Simulation summary

Q: What does HISS give for PoCl [C2/m] ((001)-plane biaxial strain: +1.5%)?
A: The calculated energy band gap is 1.23 eV.

Q: What does mTASK give for Sr3VAsO8 [R3m]?
A: The calculated energy band gap is 5.01 eV.

Q: What does optB88-vdW give for Y2CoCuC [P4/mmm]?
A: The cell volume per atom is 17.5 Å^3/atom.

Task: estimate the r²SCAN result for ordered Ga1.5Al0.5NSb [P3m1].
Answer: mass density 5.713 g/cm³, average distance from each atom to its closest neighbor 2.246 Å, cell length a 3.127 Å, lattice constant c 17.43 Å and mean distance between the nitrogen site and the 4 closest atoms 1.923 Å

Q: What does LDA give for BaPt3P [P4mm]?
A: The E_f is -0.80 eV per atom.

Task: estimate the SevenNet-0 (machine-learned potential) result for GdGaO3 [C2/m].
Answer: E_f -2.57 eV per atom

Q: What does r2SCAN+rVV10 give for CaZn3Al [I4mm] (lattice fixed to that of SrZn3Al)?
A: The calculated energy band gap is 0.00 eV.

Task: estimate the rVV10 result for CuSnS3 [R-3].
Answer: lowest zone-center optical phonon frequency (negative if imaginary) 54.06 cm^-1

Task: estimate the r²SCAN result for SrPd2In5 [C2/m] (on the lattice of SrCu2In5) (remark: without LO-TO splitting).
Answer: highest phonon wavenumber at q = 0 (without LO–TO splitting) 225 cm^-1

Q: What does TM give for In3TeSeS [P3m1]?
A: The cell volume per atom is 25.2 Å^3/atom.

Q: What does HSE give for Mg3PbSe4 [Pmmm]?
A: The conduction-band effective mass is 0.29 m0.

Q: What does rev-vdW-DF2 give for HfZr2Al [I4/mmm]?
A: The DOS within ~0.2 eV of E_F is 0.834 states/eV per atom and the ⟨v_F⟩ is 3.336 10⁵ m/s.

Q: What does GGA-PBEsol give for ordered In0.5Al0.25Ga0.25P0.5Sb0.5 [Cm] ((010)-plane biaxial strain: -2.4%)?
A: The energy relative to the unstrained structure is 11.71 meV/atom and the mean in-plane stress σ_∥ (positive = tensile) is -2.943 GPa.

Task: estimate the optB88-vdW result for ordered In0.6Al0.4P0.8Sb0.2 [R3m].
Answer: DOS within ~0.2 eV of E_F 0.066 states/eV per atom

Q: What does GGA-PBEsol give for Hf2MoN3 [Immm]?
A: The lowest zone-center optical phonon frequency (negative if imaginary) is -65.92 cm^-1.

Q: What does GGA-PBEsol give for Y2O2Te [I4/mmm] (-1.6% biaxial strain in the (110) plane)?
A: The energy relative to the unstrained structure is 5.711 meV/atom and the mean in-plane stress σ_∥ (positive = tensile) is -3.031 GPa.